DFT (PBEsol) gives SnSi₇C₆Ge₂ (Pm) an electronic density of states near the Fermi level (within about 0.4 eV) of 0.121 states/eV per atom.
DFT (PBE) gives Te-site Sb (next to 5 Mn and 1 Ni) in Mn₃NiTe₄ (P2/m) (x_Sb = 25%) a unit-cell parameter a of 5.656 Å, a unit-cell parameter b of 4.072 Å, a cell length c of 7.221 Å, an average nearest-neighbor distance at the 6-coordinate dopant site of 2.747 Å and a relative change in volume per atom of -3.027 %.